Simulation summary

| Formula | Space group | Method | Result |
|---|---|---|---|
| tetragonal Ba2Rh4InSb3 | #115 | r2SCAN meta-GGA | first-neighbor distance r(Rh–Sb) 2.67 angstrom; first-neighbor distance r(Rh–In) 2.70 angstrom; first-neighbor distance r(Ba–Rh) 3.54 angstrom |
| rhombohedral Rh3Zn3Sb | #166 | r2SCAN meta-GGA | first-neighbor distance r(Rh–Zn) 2.60 angstrom; first-neighbor distance r(Rh–Sb) 2.62 angstrom |
| monoclinic CaGdAgS3 | #12 | r2SCAN meta-GGA | Néel transition temperature 3.1 K; T_MFA 8.9 K; paramagnetic Curie–Weiss temperature -8.9 K; spin wave (SW) bandwidth WSW 0.66 meV; maximum magnon velocity 0.40 km/s |
| tetragonal HfTaGa6 | #123 | r2SCAN meta-GGA | CIELAB lightness L* 79; CIELAB red-green coordinate a* -1; color parameter b* -6; metric chroma C*ab 6 |
| tetragonal Hf2ZrAl | #123 | r2SCAN meta-GGA | reflectance at 450 nm 58 %; reflectance at 550 nm 60 %; reflectance at 633 nm 58 %; reflectance at 650 nm 57 % |
| monoclinic Tl2AgPaS4 | #10 | r2SCAN+rVV10 | distance to the convex hull 0.0 meV/atom; energy of cohesion 4.37 eV per atom; density 7.38 g/cm^3; formation enthalpy with spin-orbit coupling -0.956 eV per atom |
| rhombohedral Sc8C3S4F | #166 | r2SCAN meta-GGA | reflectance at 450 nm 29 %; reflectance at 550 nm 31 %; reflectance at 633 nm 25 %; reflectance at 650 nm 23 % |
| tetragonal K2MnCl4·2H2O | #121 | r2SCAN+U shifted to the HSE06 gap | long-wavelength refractive index 1.64; electronic dielectric constant 2.69; 589 nm refractive index 1.66; long-wavelength birefringence 0.044; birefringence Δn at 589 nm 0.048; Abbe value 47 |
| triclinic C24H22O4 | #2 | r2SCAN+rVV10 | bandgap pressure coefficient αP -50.0 meV/GPa; computed ∂Eg/∂(ln V) 0.60 eV; computed derivative of the smallest direct gap with respect to ln V 0.41 eV; bulk modulus (K) 12.0 GPa |
| tetragonal La2Zn3Ga4Sn | #115 | r2SCAN meta-GGA | interband ε2 at 3 eV 18; interband ε2 at 5 eV 7.5 |
| rhombohedral Ag3Zr3S8 | #166 | r2SCAN meta-GGA | small-sphere absorption in water over the 400–700 nm range 11 μm²/μm³; small-sphere absorption in water over the 700–1350 nm range 3.5 μm²/μm³ |
| Ta2Mn3Si | P63/mmc | r2SCAN meta-GGA | interband ε2 at 3 eV 17; interband ε2 at 5 eV 12 |
| Ni3VTe4 | P-43m | r2SCAN meta-GGA | number of 3d electrons per nickel atom in filled states 8.9; barycentre of the filled part of the Ni 3d band referenced to the Fermi energy -1.74 eV; number of 3d electrons per vanadium atom in filled states 4.0; barycentre of the filled part of the V 3d band referenced to the Fermi energy -1.71 eV; number of 5s electrons per tellurium atom in filled states 1.8; barycentre of the filled part of the Te 5s band referenced to the Fermi energy -11.66 eV |
| orthorhombic Sc3MoO7 | #20 | r2SCAN+U | effective hole mass parallel to b 1.4 m_0; effective mass of holes in the a direction 1.9 m_0; mh* along c 3.4 m_0 |
| hexagonal CsRb4CuP2 | #194 | r2SCAN+rVV10 | electron effective mass 0.31 m_0 |
| Ta5AlP2 | I4/mcm | r2SCAN meta-GGA | Ta 5d PDOS at EF (states/eV/Ta atom) 0.59; Al 3p PDOS at EF (states/eV/Al atom) 0.078; P 3p PDOS at EF (states/eV/P atom) 0.11 |